Computed values

compound & symmetry & system & functional & result & measured \\
\hline
Cs₃₄S₂₄Sr₇ & No. 1 & - & DFT (r2SCAN) & D_calc 3.60 g cm⁻³; energy relative to the most stable decomposition products 32 meV per atom; E_coh 3.10 eV/atom & - \\
Fe₄NiP & No. 164 & transition: Curie & r2SCAN linear response & TC^MFA (linear response) 1825 K; linear-response Curie–Weiss temperature ΘCW 1713 K; spin-wave bandwidth (linear response) 812 meV; magnon stiffness (linear response) 423 meV Å² & - \\
AgF₃Mn & No. 221 & double counting: following, kelvin: 600 & PBEsol+DMFT at 600 K, paramagnetic & gap in the paramagnetic DMFT spectral function 2.3 eV; max. long-lived local moment mz (DMFT, PM phase) 4.9 Bohr magnetons; largest unscreened (instantaneous) local moment along one axis within DMFT 4.90 Bohr magnetons & - \\
BaI₄Rb₂ & No. 122 & - & r2SCAN+rVV10 & computed bandgap energy 4.47 eV & - \\
nickel monoxide & No. 194 & - & r2SCAN+U & computed bandgap energy 3.28 eV & NiO (rock salt, Fm-3m): band gap = 3.7 eV \\
Ba₂F₆Zn & No. 139 & - & hybrid DFT (HSE06) & formation energy per atom -3.51 eV/atom & - \\
Ag₅Te₄Tl₃ & No. 160 & - & DFT (PBE) & average volume per atom 28.9 A^3/atom & - \\
Fe2CoGa & F-43m & double counting: fixed, kelvin: 600 & PBEsol+DMFT at 600 K with a fixed double counting, paramagnetic & gap in the paramagnetic DMFT spectral function 0.0 eV; max. long-lived local moment mz (DMFT, PM phase) 2.4 Bohr magnetons; largest unscreened (instantaneous) local moment along one axis within DMFT 2.69 Bohr magnetons & - \\
MnFe2O4 & Cm & - & DFT (r2SCAN) & D_calc 5.13 g cm⁻³; energy relative to the most stable decomposition products 13 meV per atom; E_coh 5.20 eV/atom; Fermi-level density of states 0.18 per eV per atom & MnFe2O4 (spinel, Fd-3m): density = 5 g/cm³ (X-ray density) \\
CoCs₂F₆K & No. 225 & without spin polarization & r2SCAN+U & computed bandgap energy 3.80 eV & - \\
Cs₂MgO₆Te₂ & No. 166 & - & r2SCAN+rVV10 & formation energy per atom -1.77 eV/atom & - \\
B₄Fe₃NiZn & No. 44 & - & DFT (r2SCAN) & shear modulus G 129 GPa; modulus of elasticity in tension 321 GPa & - \\